| compound | theory | remark | phonon-limited electrical resistivity at 295 K [micro-ohm cm] | phonon-limited electrical resistivity at 373 K [micro-ohm cm] |
|---|---|---|---|---|
| cubic YSn3 | RPBE + Boltzmann transport | the same calculation in r2SCAN missed its lab check; the phonons aren't converged | 26.0 | 33.0 |